Relaxed structures from a DFT study of the reaction P-O + HBr → P-Br + H-O of one molecule with one P-O bond in borophosphosilicate glass with three B and two P to 14 Si (modelled as Si28B6P4O75)

They can include metastable forms, forms that only their symmetry keeps from distorting, and reference structures, such as a clean host or a free molecule. Many lattices were held, and may come from another functional. Learned potentials proposed many of the starting structures, and made any amorphous part.

A cell of the film with the gas or its products, at a minimum along the reaction's path (6 B, 1 Br, 1 H, 75 O, 4 P and 28 Si atoms), relaxed in r2SCAN+rVV10:
115
Lattice="11.5217 0.0742 -0.0318 0.0749 11.6752 -0.374 -0.0308 -0.3733 11.58" pbc="T T T"
O 1.751 0.365 0
O 2.01 3.386 0.244
Si 8.556 8.069 0.275
O 3.774 10.436 0.259
O 6.335 11.042 0.278
Si 7.174 0.688 0.398
Si 3.597 3.647 0.416
O 4.202 7.705 0.394
Si 0.275 0.757 0.478
O 1.89 6.591 0.452
O 9.241 9.506 0.501
O 3.947 5.225 0.587
P 3.386 6.64 0.938
O 11.169 11.303 0.875
O 8.633 0.427 1.025
O 9.571 5.061 1.109
O 6.479 1.941 1.174
Si 5.031 10.752 1.193
Si 9.627 10.896 1.202
O 0.316 2.126 1.344
B 1.121 3.221 1.283
O 8.352 7.349 1.721
O 4.07 2.939 1.779
Si 5.255 1.955 2.233
O 1.102 4.148 2.288
Si 8.899 5.929 2.294
O 5.371 9.645 2.321
O 4.655 0.468 2.383
O 3.235 6.646 2.517
O 9.443 10.772 2.798
O 7.626 5.141 2.913
O 5.338 5.305 3.374
O 10.07 6.185 3.365
B 6.619 5.721 3.63
O 5.767 2.496 3.67
B 5.308 9.766 3.683
Si 3.872 5.8 3.767
Si 1.448 3.974 3.859
O 2.919 4.577 4.148
O 11.339 0.468 4.192
O 1.538 2.401 4.174
O 4.252 10.434 4.244
Si 10.257 11.068 4.155
O 6.846 6.703 4.529
O 6.273 9.245 4.466
O 10.933 9.712 4.729
O 0.38 4.765 4.769
Si 10.576 5.772 4.831
Si 0.956 1.177 5.041
O 8.722 8.466 4.956
O 3.934 6.774 5.093
P 5.731 2.127 5.18
Si 7.171 8.13 5.194
O 6.855 1.04 5.29
O 2.124 0.145 5.426
O 4.409 1.318 5.367
Si 3.689 -0.12 5.642
O 9.397 4.946 5.551
O 10.928 7.152 5.609
Si 10.178 8.592 5.625
O 9.187 -0.032 5.664
O 5.857 3.277 6.063
Si 8.161 1.027 6.302
O 8.791 2.5 6.294
O 0.287 1.798 6.365
P 4.218 6.689 6.62
Si 9.21 3.965 6.825
O 6.928 8.146 6.779
O 4.009 11.08 6.794
Br 1.596 8.867 6.982
O 5.555 6.12 7.065
O 4.46 8.104 7.15
H 2.748 9.715 7.089
O 3.025 5.897 7.201
O 10.069 9.071 7.159
O 1.786 3.635 7.526
O 10.683 3.926 7.538
Si 0.398 2.836 7.578
B 5.914 7.633 7.588
O 7.6 0.467 7.688
O 8.133 4.635 7.799
O 10.882 11.445 8.096
Si 2.814 4.637 8.243
O 4.208 3.922 8.49
Si 10.148 9.999 8.452
O 5.989 10.653 8.529
Si 4.524 -0.247 8.64
O 4.804 1.346 8.625
Si 7.442 11.36 8.701
O 0.411 1.887 8.932
O 9.411 1.823 8.956
O 6.058 7.786 8.951
O 8.65 10.31 8.974
P 10.652 1.125 9.255
Si 5.034 2.792 9.292
Si 7.602 4.454 9.312
O 3.493 10.98 9.348
O 6.574 3.213 9.392
O 2.217 5.178 9.631
O 11.035 9.356 9.622
O 6.857 5.761 9.877
B 6.684 7.123 9.936
O 0.585 7.217 9.91
B 0.651 8.578 9.943
O 8.921 4.229 10.226
O 1.805 9.175 10.338
O 7.238 0.615 10.402
Si 1.133 5.88 10.594
O 10.81 0.752 10.741
Si 2.725 10.45 10.666
O 4.379 2.676 10.77
O 11.424 4.942 10.826
O 9.534 6.726 11.017
O 7.165 7.837 11.012
Si 9.845 5.136 11.163

A cell of the film with the gas or its products, at a minimum along the reaction's path (6 B, 1 Br, 1 H, 75 O, 4 P and 28 Si atoms), relaxed in r2SCAN+rVV10:
115
Lattice="11.5217 0.0742 -0.0318 0.0749 11.6752 -0.374 -0.0308 -0.3733 11.58" pbc="T T T"
O 1.701 0.42 -0.004
O 1.996 3.417 0.263
O 4.283 7.692 0.317
Si 8.593 8.061 0.327
O 3.691 10.448 0.27
O 6.27 11.03 0.261
Si 7.123 0.668 0.392
Si 3.586 3.647 0.426
O 1.944 6.646 0.385
Si 0.226 0.797 0.485
O 3.964 5.224 0.55
O 9.244 9.508 0.541
P 3.438 6.657 0.877
O 11.137 11.347 0.903
O 8.577 0.41 1.026
O 9.696 5.079 1.147
O 6.438 1.93 1.16
Si 4.964 10.756 1.181
Si 9.603 10.915 1.223
O 0.269 2.179 1.335
B 1.092 3.26 1.292
O 4.054 2.957 1.8
O 8.408 7.33 1.767
Si 5.232 1.951 2.236
O 1.073 4.186 2.3
Si 8.964 5.904 2.325
O 5.315 9.637 2.293
O 4.614 0.471 2.382
O 3.293 6.679 2.46
O 9.411 10.801 2.816
O 7.666 5.093 2.874
O 5.362 5.285 3.311
O 10.091 6.153 3.431
B 6.648 5.682 3.563
O 5.788 2.477 3.661
Si 3.906 5.813 3.709
B 5.338 9.782 3.652
Si 1.447 4.006 3.864
O 2.923 4.626 4.111
O 11.309 0.521 4.175
O 1.538 2.435 4.171
Si 10.242 11.111 4.162
O 4.338 10.459 4.275
O 6.362 9.254 4.367
O 6.871 6.678 4.456
O 10.935 9.768 4.734
O 0.407 4.775 4.825
Si 10.608 5.789 4.904
O 8.815 8.41 4.855
Si 0.964 1.185 5.013
O 4.008 6.793 5.04
Si 7.261 8.12 5.039
P 5.699 2.173 5.186
O 2.143 0.144 5.304
O 6.817 1.095 5.376
O 4.378 1.37 5.36
Si 3.69 -0.097 5.634
O 9.423 4.985 5.649
O 10.98 7.179 5.643
Si 10.231 8.62 5.634
O 9.161 0.014 5.657
O 5.802 3.372 6.01
Si 8.146 1.046 6.348
O 0.321 1.766 6.372
O 8.773 2.526 6.359
P 4.099 6.772 6.585
O 6.995 8.138 6.639
O 4.01 11.143 6.777
Si 9.244 3.97 6.899
O 3.065 5.75 7.075
O 5.49 6.354 7.093
O 3.915 8.163 7.119
H 2.924 8.674 7.108
O 9.891 9.101 7.134
Br 1.379 9.423 7.123
Si 0.426 2.774 7.606
O 1.845 3.524 7.592
O 10.737 3.903 7.567
B 6.339 7.422 7.556
O 7.627 0.434 7.728
O 8.168 4.646 7.891
Si 2.863 4.582 8.229
O 10.615 -0.202 8.49
O 4.284 3.94 8.524
Si 10.054 9.981 8.459
O 5.933 10.617 8.51
Si 4.483 -0.24 8.63
O 4.829 1.347 8.634
Si 7.386 11.309 8.715
O 6.451 7.711 8.859
O 0.371 1.823 8.951
O 9.369 1.927 9.006
O 8.559 10.237 9.033
P 10.562 1.143 9.284
Si 5.058 2.77 9.331
Si 7.641 4.396 9.402
O 3.481 11.037 9.381
O 6.607 3.165 9.454
O 2.263 5.225 9.569
O 10.952 9.338 9.621
O 0.61 7.243 9.821
B 0.619 8.613 9.869
O 6.847 5.682 9.983
B 6.802 7.046 9.995
O 8.96 4.221 10.315
O 1.734 9.229 10.345
O 7.185 0.589 10.397
Si 1.176 5.932 10.529
Si 2.665 10.495 10.66
O 10.727 0.757 10.766
O 4.359 2.648 10.786
O 11.479 4.981 10.793
O 9.565 6.733 11.044
O 7.184 7.785 11.077
Si 9.917 5.152 11.194

A cell of the film with the gas or its products, at a minimum along the reaction's path (6 B, 1 Br, 1 H, 75 O, 4 P and 28 Si atoms), relaxed in r2SCAN+rVV10:
115
Lattice="11.5217 0.0742 -0.0318 0.0749 11.6752 -0.374 -0.0308 -0.3733 11.58" pbc="T T T"
O 1.624 0.345 0.013
O 2.049 3.342 0.187
Si 8.529 8.091 0.236
O 1.878 6.62 0.345
O 3.7 10.515 0.328
Si 3.624 3.677 0.395
O 6.279 11.045 0.384
Si 0.164 0.743 0.507
Si 7.153 0.666 0.499
O 3.929 5.269 0.508
O 4.168 7.767 0.457
O 9.159 9.555 0.466
P 3.348 6.662 0.903
O 11.11 11.32 0.987
O 9.676 5.128 1.084
O 8.563 0.428 1.243
O 6.446 1.954 1.193
B 1.136 3.206 1.211
O 0.257 2.168 1.267
Si 4.952 10.804 1.285
Si 9.579 10.861 1.289
O 8.326 7.354 1.675
O 4.09 3.011 1.785
O 1.162 4.119 2.225
Si 8.889 5.936 2.241
Si 5.247 2.006 2.271
O 5.228 9.696 2.429
O 4.604 0.537 2.461
O 3.131 6.575 2.472
O 7.598 5.085 2.743
O 9.448 10.559 2.863
O 5.336 5.396 3.309
O 9.98 6.222 3.386
B 6.662 5.616 3.588
O 5.829 2.542 3.688
Si 3.84 5.76 3.702
Si 1.463 3.962 3.804
B 5.372 9.697 3.788
O 2.985 4.459 4.077
O 1.345 2.413 4.208
Si 10.209 10.937 4.228
O 11.266 0.365 4.261
O 6.189 8.804 4.388
O 0.49 4.923 4.639
O 7.042 6.373 4.639
O 4.687 10.581 4.578
Si 10.582 5.729 4.788
O 10.898 9.618 4.879
Si 0.963 1.063 4.998
O 3.795 6.762 5.022
O 2.238 0.075 5.051
P 5.732 2.245 5.217
O 8.632 8.414 5.151
Si 7.128 7.844 5.289
O 9.123 11.501 5.278
O 6.774 1.089 5.429
O 4.354 1.526 5.383
O 9.546 4.695 5.442
Si 3.728 0.033 5.653
O 10.82 7.043 5.697
Si 10.115 8.494 5.758
O 5.913 3.434 6.036
Si 8.137 0.949 6.348
O 8.903 2.348 6.311
O 0.494 1.451 6.49
P 3.447 6.756 6.531
H 5.257 9.592 6.469
Si 9.379 3.811 6.782
O 2.665 5.458 6.847
O 6.798 7.768 6.844
Br 1.999 8.326 6.752
O 3.76 11.431 6.857
O 4.79 9.02 7.082
O 10.153 8.968 7.299
O 10.882 3.725 7.433
O 4.63 6.736 7.441
B 5.624 7.998 7.628
Si 0.513 2.549 7.655
O 8.339 4.573 7.72
O 7.678 0.43 7.781
O 1.961 3.209 7.751
O 10.611 11.454 8.126
Si 2.795 4.498 8.191
O 4.291 4.08 8.504
Si 10.049 9.955 8.546
O 5.895 10.811 8.549
O 4.859 1.49 8.618
Si 4.434 -0.077 8.657
Si 7.398 11.331 8.774
O 5.88 8.074 9.019
O 8.512 10.153 9.006
O 0.35 1.712 9.06
O 9.361 1.962 9.074
Si 7.659 4.584 9.181
P 10.501 1.106 9.348
Si 5.099 2.921 9.288
O 6.633 3.349 9.354
O 6.892 5.965 9.439
O 3.475 11.191 9.445
O 2.177 5.247 9.468
O 11.055 9.461 9.702
O 0.583 7.291 9.838
B 6.63 7.273 9.787
B 0.669 8.644 9.938
O 8.861 4.399 10.24
O 1.866 9.213 10.241
O 7.315 0.548 10.504
Si 1.131 5.931 10.479
O 11.428 4.987 10.71
Si 2.701 10.522 10.685
O 10.612 0.639 10.813
O 4.46 2.751 10.769
O 9.603 6.824 11.018
O 7.152 7.79 10.961
Si 9.88 5.228 11.133

A cell of the film after the reaction (6 B, 1 Br, 1 H, 75 O, 4 P and 28 Si atoms), relaxed in r2SCAN+rVV10:
115
Lattice="11.5217 0.0742 -0.0318 0.0749 11.6752 -0.374 -0.0308 -0.3733 11.58" pbc="T T T"
O 2.078 3.323 0.202
Si 8.515 8.091 0.234
O 1.868 6.602 0.336
O 3.713 10.546 0.315
Si 3.65 3.684 0.39
O 6.292 11.078 0.364
Si 0.172 0.725 0.5
Si 7.182 0.692 0.497
O 3.937 5.283 0.472
O 4.138 7.786 0.474
O 9.135 9.56 0.452
P 3.335 6.659 0.895
O 11.117 11.296 0.972
O 9.66 5.137 1.105
O 6.481 1.983 1.19
B 1.164 3.18 1.224
O 8.579 0.436 1.257
O 0.297 2.133 1.287
Si 4.966 10.839 1.266
Si 9.582 10.853 1.284
O 8.309 7.367 1.68
O 4.136 3.055 1.791
O 1.171 4.102 2.23
Si 5.284 2.037 2.268
Si 8.877 5.956 2.258
O 4.627 0.571 2.448
O 5.244 9.731 2.409
O 3.117 6.541 2.461
O 7.595 5.11 2.783
O 9.457 10.542 2.856
O 5.336 5.415 3.339
O 9.968 6.258 3.4
B 6.658 5.628 3.635
O 5.879 2.556 3.687
Si 3.827 5.748 3.704
Si 1.457 3.969 3.813
B 5.367 9.693 3.765
O 2.99 4.435 4.083
Si 10.212 10.921 4.224
O 11.27 0.349 4.26
O 1.298 2.435 4.253
O 6.157 8.764 4.351
O 0.506 4.977 4.618
O 4.681 10.554 4.584
O 7.031 6.364 4.706
Si 10.58 5.741 4.789
O 10.89 9.599 4.877
O 2.254 0.088 5.009
Si 0.96 1.052 5.003
O 3.739 6.76 5.012
P 5.755 2.245 5.212
O 8.606 8.431 5.174
O 4.374 1.527 5.337
Si 7.103 7.86 5.306
O 9.128 11.488 5.274
O 6.786 1.082 5.435
O 9.572 4.67 5.425
Si 3.738 0.044 5.627
O 10.784 7.039 5.729
Si 10.095 8.497 5.773
O 5.923 3.426 6.046
Si 8.152 0.94 6.349
O 8.922 2.336 6.304
H 5.027 9.49 6.367
O 0.511 1.385 6.515
P 3.41 6.739 6.525
Br 1.967 8.312 6.747
Si 9.412 3.795 6.773
O 2.644 5.437 6.85
O 3.768 11.461 6.831
O 6.742 7.858 6.853
O 4.735 9.103 7.2
O 10.151 8.986 7.307
O 10.925 3.7 7.403
O 4.608 6.752 7.407
Si 0.54 2.513 7.654
O 1.993 3.165 7.734
O 8.39 4.568 7.723
B 5.581 8.058 7.658
O 7.704 0.428 7.787
O 10.615 11.465 8.148
Si 2.791 4.472 8.19
O 4.292 4.084 8.512
Si 4.448 -0.097 8.637
O 4.858 1.481 8.615
Si 10.061 9.963 8.562
O 5.92 10.834 8.588
Si 7.422 11.346 8.788
O 5.828 8.068 9.046
O 8.527 10.159 9.032
O 0.367 1.713 9.078
O 9.383 1.991 9.063
Si 7.668 4.584 9.165
Si 5.107 2.913 9.277
O 6.641 3.349 9.32
P 10.508 1.123 9.36
O 6.901 5.974 9.385
O 3.471 11.16 9.407
O 2.146 5.207 9.462
O 11.08 9.463 9.705
O 0.577 7.274 9.831
B 6.614 7.263 9.778
B 0.683 8.627 9.939
O 1.889 9.175 10.246
O 8.833 4.405 10.266
O 7.365 0.581 10.506
Si 1.114 5.91 10.474
O 11.408 4.974 10.72
Si 2.709 10.506 10.659
O 10.599 0.669 10.831
O 4.487 2.748 10.769
O 9.6 6.825 11.03
O 7.138 7.765 10.957
Si 9.863 5.227 11.151
O 1.582 -0.052 11.543

A cell of the film after the reaction (6 B, 1 Br, 1 H, 75 O, 4 P and 28 Si atoms), relaxed in r2SCAN+rVV10:
115
Lattice="11.6022 -0.2262 0.2442 -0.2275 11.764 -0.137 0.246 -0.1383 11.7051" pbc="T T T"
O 1.351 8.878 0.019
Si 5.913 8.536 0.061
O 10.602 0.418 0.329
O 4.857 9.736 0.287
O 8.315 1.706 0.447
O 5.324 7.083 0.457
O 9.679 3.877 0.715
O 2.812 3.502 0.776
Si 10.314 5.355 0.804
O 8.088 10.933 0.768
H 4.239 4.286 0.958
O 7.218 8.757 0.997
Si 9.181 0.517 1.09
O 0.249 5.548 1.089
O 4.835 0.561 1.203
O 5.074 4.561 1.399
P 1.92 9.131 1.434
O 2.621 10.539 1.392
Si 4.262 10.767 1.366
B 7.88 9.82 1.528
O 7.28 5.765 1.633
Si 5.665 6.009 1.651
O 9.558 6.316 1.851
O 2.777 8.056 1.935
P 2.264 3.548 2.136
Br 0.473 2.372 2.262
B 0.865 5.838 2.273
B 8.258 6.444 2.261
O 0.615 9.345 2.274
O 9.49 0.812 2.671
O 1.897 4.98 2.681
O 8.352 9.787 2.802
O 4.967 10.463 2.775
O 5.225 6.617 3.08
O 0.47 6.807 3.133
O 3.196 2.974 3.229
O 7.985 7.244 3.32
Si 0.153 8.35 3.513
Si 8.641 8.618 3.884
O 7.466 0.844 4.033
O 10.215 8.384 4.023
P 9.024 0.733 4.164
Si 4.579 10.191 4.314
O 2.992 10.422 4.456
O 5.211 2.019 4.579
Si 5.011 7.093 4.586
Si 3.727 2.61 4.736
O 4.976 8.701 4.723
O 9.425 2.133 4.768
O 0.969 8.791 4.805
O 9.321 11.386 4.809
O 3.601 6.502 5.121
Si 6.276 0.955 5.154
O 5.382 11.265 5.228
O 7.877 8.801 5.294
O 2.809 1.482 5.417
O 0.229 1.79 5.35
O 1.348 5.002 5.475
Si 1.87 9.905 5.507
O 3.724 3.947 5.626
O 6.246 6.654 5.567
B 0.039 5.23 5.754
O 10.72 4.018 5.908
Si 2.884 5.306 5.908
Si 10.52 2.414 5.958
O 1.072 11.223 6.008
Si 1.427 1.067 6.151
Si 7.424 7.555 6.228
O 11.249 6.277 6.361
O 8.766 6.601 6.442
O 6.922 1.496 6.528
O 2.619 9.116 6.698
P 10.111 7.063 7.11
O 10.371 8.492 7.146
O 10.031 2.043 7.44
O 2.881 5.633 7.479
O 1.348 1.681 7.641
O 6.972 8.093 7.667
Si 6.843 1.349 8.134
Si 3.131 9.421 8.181
O 4.591 8.823 8.44
O 3.082 11.03 8.353
O 5.669 0.31 8.491
O 10.036 6.39 8.535
O 8.213 0.768 8.755
O 6.525 2.775 8.826
Si 5.883 7.942 8.833
Si 9.691 1.403 8.877
Si 2.237 5.387 8.938
O 3.551 1.855 8.964
Si 1.978 2.248 9.015
O 1.834 3.836 9.106
O 0.882 6.219 9.101
O 5.514 6.384 9.053
Si 4.218 0.397 9.165
O 2.101 8.795 9.235
O 10.693 0.235 9.373
B 4.696 5.589 9.797
Si 11.066 6.581 9.787
O 9.75 2.577 10.008
O 3.361 5.889 9.975
O 11.241 8.119 10.246
O 6.547 8.463 10.206
O 1.194 1.563 10.259
O 5.143 4.42 10.305
Si 0.974 9.197 10.293
O 0.643 10.752 10.303
Si 6.229 3.255 10.357
Si 11.689 0.161 10.652
O 4.301 0.131 10.758
O 7.624 3.745 11.012
O 10.447 5.772 11.01
O 5.662 2.031 11.241
Si 8.966 2.941 11.391
B 5.013 0.917 11.634

A cell of the film with the gas or its products, at a minimum along the reaction's path (6 B, 1 Br, 1 H, 75 O, 4 P and 28 Si atoms), relaxed in r2SCAN+rVV10:
115
Lattice="11.586 -0.1033 0.2494 -0.1051 11.793 0.2544 0.2481 0.2535 11.7058" pbc="T T T"
Si 7.293 2.354 0.437
Br 1.28 3.573 0.423
O -0.05 9.674 0.4
O 8.383 1.143 0.451
Si 1.865 7.042 0.722
O 2.134 8.672 0.823
O 1.836 11.138 0.782
O 0.285 6.773 0.873
O 5.899 1.747 1.026
O 9.555 7.957 1.023
Si 5.39 10.309 1.193
O 7.778 3.593 1.333
O 6.985 10.63 1.25
B 5.926 7.657 1.358
O 5.155 8.768 1.602
O 0.028 0.864 1.702
O 9.626 5.394 1.76
Si 10.399 6.786 1.767
Si 1.424 0.091 1.89
O 2.744 6.357 1.894
O 2.565 1.149 2.243
O 4.735 11.321 2.277
Si 5.505 0.975 2.394
O 9.984 2.831 2.449
Si 8.942 4.059 2.354
O 6.126 6.798 2.399
Si 10.493 1.381 2.924
O 9.318 0.253 2.974
O 6.796 0.827 3.323
B 3.152 1.752 3.3
O 4.508 1.87 3.298
O 10.63 7.304 3.315
O 1.134 10.773 3.301
Si 2.718 6.296 3.513
O 8.263 4.386 3.777
Si 5.677 7.095 3.946
O 1.379 7.163 3.944
Si 8.094 0.231 4.028
O 2.551 4.834 4.132
O 4.065 6.955 4.103
O 2.451 2.264 4.341
P 11.462 6.594 4.438
O 6.07 8.582 4.398
O 10.987 1.549 4.484
O 11.261 5.155 4.519
B 1.516 10.557 4.587
O 7.747 10.529 4.827
O 6.491 6.062 4.864
O 2.756 10.946 5.008
Si 7.526 4.855 5.123
Si 2.8 3.619 5.156
O 8.495 1.222 5.253
O 0.61 9.964 5.419
Si 6.509 9.706 5.452
O 4.336 3.737 5.642
Si 9.973 1.644 5.748
O 6.706 3.614 5.741
O 11.072 7.417 5.692
O 5.292 10.755 5.675
B 5.484 3.161 6.123
O 8.645 5.308 6.227
Si 0.284 8.66 6.291
Si 3.785 10.774 6.255
O 1.806 3.592 6.437
O 9.996 3.07 6.471
O 1.639 8.006 6.84
O 6.955 9.007 6.841
O 10.416 0.535 6.867
O 3.689 0.206 7.017
O 5.456 2.122 7.001
O 3.568 9.385 7.027
Si 9.417 4.338 7.272
B 2.77 8.404 7.5
O 0.867 1.378 7.73
O 10.85 8.905 7.707
Si 1.707 2.779 7.829
Si 4.353 1.377 7.914
O 10.71 5.08 7.993
P 10.99 0.799 8.306
O 3.161 2.375 8.366
O 8.374 3.92 8.417
Si 7.225 9.336 8.396
O 3.15 7.741 8.613
O 8.669 10.054 8.574
O 0.865 3.714 8.844
O 5.818 4.432 8.941
O 1.061 6.146 8.904
Si 10.215 9.745 8.897
O 6.034 10.299 8.911
O 3.555 5.212 9.073
O 11.054 11.138 9.092
O 5.084 0.824 9.232
O 10.226 1.687 9.169
P 11.594 4.895 9.27
O 7.257 7.988 9.271
B 4.888 5.339 9.364
Si 2.583 6.477 9.427
Si 7.332 4.262 9.577
O 5.257 6.446 10.098
Si 5.843 11.405 10.077
O 7.713 5.659 10.328
O 10.391 8.891 10.258
O 1.992 10.103 10.286
Si 6.768 6.968 10.413
O 10.858 4.883 10.542
O 7.338 11.841 10.534
O 7.254 3.073 10.64
O 2.579 6.798 10.99
H 0.346 4.347 11.391
O 5.096 10.809 11.392
P 1.705 10.093 11.711
O 6.746 7.697 11.844
Si 10.324 9.416 11.782
O 9.488 10.779 11.779
Si 8.183 11.693 11.911

A cell of the film with the gas or its products, at a minimum along the reaction's path (6 B, 1 Br, 1 H, 75 O, 4 P and 28 Si atoms), relaxed in r2SCAN+rVV10:
115
Lattice="11.586 -0.1033 0.2494 -0.1051 11.793 0.2544 0.2481 0.2535 11.7058" pbc="T T T"
Br 1.276 3.63 0.125
O 8.422 1.099 0.448
Si 7.34 2.317 0.396
O -0.022 9.685 0.359
O 0.397 6.756 0.755
Si 1.978 7.11 0.815
O 1.821 11.194 0.804
O 9.629 7.895 0.884
O 2.138 8.743 0.984
O 5.959 1.749 1.061
O 7.856 3.603 1.2
Si 5.417 10.305 1.215
B 5.91 7.613 1.33
O 7.016 10.605 1.264
O 5.184 8.755 1.586
O 0.036 0.932 1.715
O 9.734 5.375 1.69
Si 10.499 6.767 1.658
Si 1.423 0.144 1.918
O 2.726 6.362 2.03
O 2.564 1.217 2.234
Si 8.968 4.077 2.267
O 4.767 11.321 2.301
Si 5.533 0.978 2.422
O 6.066 6.756 2.378
O 9.988 2.844 2.458
O 9.327 0.263 3.025
Si 10.491 1.403 2.959
O 10.725 7.353 3.181
B 3.16 1.832 3.286
O 4.52 1.881 3.308
O 1.112 10.832 3.326
O 6.797 0.812 3.383
O 8.19 4.447 3.622
Si 2.732 6.427 3.646
Si 5.668 7.097 3.929
O 1.378 7.274 4.034
Si 8.11 0.258 4.095
O 4.054 7.203 4.135
O 2.441 2.417 4.274
O 2.637 5.001 4.341
O 11.309 5.198 4.385
P 11.46 6.646 4.371
O 6.316 8.486 4.403
O 11.007 1.593 4.505
B 1.528 10.545 4.591
O 6.256 5.887 4.792
O 7.762 10.575 4.943
Si 7.394 4.761 4.979
O 2.764 10.954 5.001
Si 2.812 3.675 5.226
O 8.524 1.288 5.277
O 0.67 9.882 5.411
O 6.674 3.422 5.515
Si 6.577 9.634 5.497
O 10.948 7.439 5.594
O 4.33 3.651 5.742
O 5.249 10.536 5.696
Si 9.993 1.748 5.769
B 5.499 3.008 6.045
O 8.441 5.273 6.09
Si 0.163 8.625 6.265
Si 3.744 10.641 6.265
O 10.028 3.201 6.426
O 1.806 3.608 6.494
O 10.412 0.647 6.905
O 5.515 1.947 6.902
O 7.019 8.962 6.901
O 1.389 7.903 7.016
O 3.356 9.253 6.965
Si 9.321 4.455 7.181
O 3.615 11.848 7.317
B 2.58 8.312 7.549
O 10.642 8.988 7.548
O 0.917 1.381 7.727
Si 4.409 1.273 7.87
Si 1.779 2.757 7.862
O 10.378 5.466 7.851
P 11.04 0.825 8.328
O 3.253 2.321 8.302
O 8.32 3.851 8.308
Si 7.28 9.332 8.448
O 8.648 10.185 8.631
O 3.032 7.691 8.662
H 10.365 5.428 8.83
Si 10.197 9.799 8.837
O 5.821 4.342 8.942
O 1.003 3.623 8.977
O 6.019 10.195 8.98
O 11.121 11.132 9.022
O 5.131 0.779 9.213
O 3.6 5.184 9.191
O 10.326 1.66 9.278
B 4.957 5.315 9.316
O 7.475 8.003 9.336
Si 7.355 4.179 9.529
O 1.169 5.974 9.62
Si 2.731 6.485 9.657
O 5.372 6.507 9.865
P 0.513 4.62 10.04
Si 5.852 11.358 10.099
O 10.469 8.909 10.159
O 7.735 5.578 10.292
Si 6.859 6.934 10.366
O 2.129 10.063 10.366
O 10.657 4.655 10.466
O 7.343 11.805 10.546
O 7.284 2.981 10.586
O 2.977 6.927 11.179
O 5.095 10.825 11.43
Si 10.378 9.397 11.693
O 9.501 10.731 11.737
O 6.718 7.609 11.821
P 1.749 10.116 11.768
Si 8.209 11.653 11.906

A cell of the film after the reaction (6 B, 1 Br, 1 H, 75 O, 4 P and 28 Si atoms), relaxed in r2SCAN+rVV10:
115
Lattice="11.586 -0.1033 0.2494 -0.1051 11.793 0.2544 0.2481 0.2535 11.7058" pbc="T T T"
Br 1.274 3.632 0.159
Si 7.331 2.33 0.405
O -0.02 9.695 0.383
O 8.415 1.114 0.458
O 0.388 6.757 0.767
Si 1.97 7.104 0.832
O 1.833 11.187 0.846
O 9.626 7.91 0.91
O 2.135 8.735 1.006
O 5.949 1.761 1.068
O 7.845 3.616 1.21
Si 5.416 10.318 1.231
B 5.914 7.626 1.342
O 7.014 10.622 1.283
O 5.187 8.766 1.605
O 9.719 5.387 1.709
Si 10.493 6.775 1.677
Si 1.408 0.133 1.951
O 11.608 0.813 1.967
O 2.718 6.353 2.045
O 2.533 1.213 2.291
Si 8.963 4.079 2.276
O 4.76 11.336 2.313
Si 5.522 0.995 2.431
O 9.988 2.846 2.442
O 6.068 6.763 2.385
O 9.311 0.271 3.03
Si 10.479 1.405 2.955
O 10.729 7.357 3.199
B 3.149 1.829 3.329
O 4.508 1.9 3.313
O 6.784 0.836 3.396
O 1.082 10.821 3.358
O 8.194 4.425 3.643
Si 2.731 6.416 3.661
Si 5.671 7.094 3.939
Si 8.097 0.27 4.103
O 4.057 7.187 4.147
O 1.38 7.267 4.054
O 2.45 2.4 4.342
O 2.633 4.987 4.35
O 11.31 5.19 4.381
P 11.462 6.638 4.383
O 6.31 8.485 4.418
O 10.998 1.605 4.498
B 1.503 10.533 4.621
O 6.27 5.887 4.797
O 7.743 10.587 4.944
Si 7.401 4.757 4.998
O 2.744 10.935 5.024
O 8.52 1.296 5.284
Si 2.816 3.682 5.263
O 0.646 9.873 5.446
O 6.677 3.427 5.549
Si 6.568 9.639 5.507
O 10.947 7.417 5.612
O 5.234 10.532 5.708
Si 9.993 1.75 5.771
O 4.337 3.68 5.777
B 5.498 3.016 6.07
O 8.454 5.274 6.102
Si 0.152 8.603 6.29
Si 3.732 10.63 6.284
O 10.034 3.196 6.441
O 1.809 3.634 6.533
O 10.419 0.637 6.892
O 5.5 1.937 6.903
O 7.022 8.974 6.91
O 1.387 7.889 7.033
O 3.356 9.24 6.987
Si 9.332 4.455 7.194
O 3.605 11.835 7.337
B 2.577 8.3 7.568
O 10.624 8.942 7.578
O 0.916 1.382 7.72
Si 4.402 1.264 7.881
Si 1.776 2.755 7.883
O 10.392 5.463 7.865
P 11.043 0.809 8.316
O 3.25 2.312 8.318
O 8.333 3.859 8.325
Si 7.282 9.336 8.459
O 8.651 10.186 8.648
O 3.026 7.681 8.683
H 10.377 5.423 8.844
O 5.832 4.359 8.938
Si 10.197 9.787 8.852
O 1.001 3.594 9.019
O 6.02 10.196 8.995
O 11.139 11.114 8.999
O 5.134 0.779 9.222
O 3.605 5.178 9.21
O 10.319 1.63 9.272
B 4.962 5.319 9.33
O 7.471 8 9.338
Si 7.361 4.19 9.539
O 1.17 5.955 9.636
Si 2.729 6.473 9.676
O 5.37 6.508 9.891
P 0.511 4.606 10.068
Si 5.854 11.36 10.112
O 10.47 8.918 10.187
O 7.737 5.586 10.309
Si 6.86 6.942 10.381
O 2.136 10.073 10.396
O 10.655 4.648 10.487
O 7.276 2.991 10.594
O 7.344 11.807 10.56
O 2.971 6.921 11.198
O 5.096 10.831 11.445
Si 10.379 9.411 11.718
O 6.722 7.63 11.831
P 1.753 10.118 11.797
O 9.504 10.745 11.759
Si 8.208 11.665 11.922
